Calculated properties

According to r²SCAN on r²SCAN+rVV10 geometries, a surface Zr atom (bonded to 7 O; 1.6 Å below the adsorbate-free surface's top heavy atom) beside reacted H2S (split into SH (on Zr) and H (on O)) on hydroxyl-covered monoclinic ZrO2(-111) with a bridging OH density of 4.5 × 10¹⁴ cm⁻² (adsorbed at an areal density of 0.75/nm²) (remark: other products may be lower) has an atoms-in-molecules (AIM) charge on Zr in the ground state of 2.66 e and a final-state partial charge on Zr from Bader analysis, including the charge of the core hole of 2.72 e.